r²SCAN gives NiPtCuSn (F-43m, no. 216) a CIE L* of 76, an a* of -4, a b* coordinate in CIELAB colour space of 10 and a chroma C* of 11.
r²SCAN gives Sr2Au3Zn4Bi (P-4m2, no. 115) a CIE L* of 83, an a* of -2, a b* coordinate in CIELAB colour space of -2 and a chroma C* of 3.
r2SCAN+rVV10 predicts that BaBSe3 (C2/m, no. 12) has a CIE L* of 65, an a* of -4, a b* coordinate in CIELAB colour space of 35 and a chroma C* of 35.
r²SCAN gives Zr5Ge3 (P6_3/mcm, no. 193) a CIE L* of 76, an a* of 3, a b* coordinate in CIELAB colour space of 0.00 and a chroma C* of 3.
r²SCAN gives Co2Ni (Cmcm, no. 63) a CIE L* of 87, an a* of -1, a b* coordinate in CIELAB colour space of 0.00 and a chroma C* of 1.
r²SCAN gives HfZrAuZn (Amm2, no. 38) a CIE L* of 75, an a* of 3, a b* coordinate in CIELAB colour space of 6 and a chroma C* of 6.
r2SCAN+rVV10 gives Ag2MgGaTe4 (I-4) a CIE L* of 55, an a* of -8, a b* coordinate in CIELAB colour space of 1 and a chroma C* of 8.
r2SCAN+rVV10 predicts that H2I3 (Fdd2, no. 43) has a CIE L* of 65, an a* of 1, a b* coordinate in CIELAB colour space of -1 and a chroma C* of 2.
r²SCAN predicts that CaRhPd2Ga4 (R-3m, no. 166) has a CIE L* of 78, an a* of -3, a b* coordinate in CIELAB colour space of 14 and a chroma C* of 14.
r²SCAN predicts that SrAu2Sn2 (I4/mmm) has a CIE L* of 79, an a* of -3, a b* coordinate in CIELAB colour space of -3 and a chroma C* of 4.
r²SCAN gives La5CoAl2 (Pbam, no. 55) a CIE L* of 81, an a* of -1, a b* coordinate in CIELAB colour space of -2 and a chroma C* of 2.
r²SCAN predicts that Ca2LaIr (Pnma) has a CIE L* of 76, an a* of 1, a b* coordinate in CIELAB colour space of 3 and a chroma C* of 4.
r²SCAN predicts that TiTa2Ge2 (P4/mbm, no. 127) has a CIE L* of 77, an a* of 1, a b* coordinate in CIELAB colour space of 7 and a chroma C* of 7.
r²SCAN gives MgZr2Pt9 (P4/mmm) a CIE L* of 82, an a* of 1, a b* coordinate in CIELAB colour space of -3 and a chroma C* of 3.
r2SCAN+rVV10 predicts that calcium monofluoride (CaF) (P4/nmm, no. 129) has a CIE L* of 78, an a* of -2, a b* coordinate in CIELAB colour space of 34 and a chroma C* of 34.
r2SCAN+rVV10 gives Y6Sb2As3Te (C2/m, no. 12) a CIE L* of 66, an a* of 0.00, a b* coordinate in CIELAB colour space of 0.00 and a chroma C* of 0.00.
r²SCAN gives Hf3Rh4Cu (Pmmm, no. 47) a CIE L* of 76, an a* of -2, a b* coordinate in CIELAB colour space of 2 and a chroma C* of 3.
r²SCAN gives Ni4PdAu (F-43m) a CIE L* of 83, an a* of -2, a b* coordinate in CIELAB colour space of 2 and a chroma C* of 3.
r²SCAN predicts that Pd8Sb2Te (C2/m, no. 12) has a CIE L* of 75, an a* of 3, a b* coordinate in CIELAB colour space of 5 and a chroma C* of 6.
r²SCAN predicts that Hf3CoAl3Ge2 (P-62m, no. 189) has a CIE L* of 77, an a* of 1, a b* coordinate in CIELAB colour space of 2 and a chroma C* of 2.
r²SCAN gives BaMgAgZn2 (Imm2) a CIE L* of 82, an a* of 11, a b* coordinate in CIELAB colour space of -1 and a chroma C* of 11.
r²SCAN gives TaMnFeGa (F-43m, no. 216) a CIE L* of 75, an a* of 2, a b* coordinate in CIELAB colour space of -2 and a chroma C* of 2.
r²SCAN gives Zr5CuSn3 (P6_3/mcm, no. 193) a CIE L* of 75, an a* of -2, a b* coordinate in CIELAB colour space of 3 and a chroma C* of 4.
r²SCAN gives Ba3Rh2In4 (C2/m, no. 12) a CIE L* of 77, an a* of -2, a b* coordinate in CIELAB colour space of 6 and a chroma C* of 7.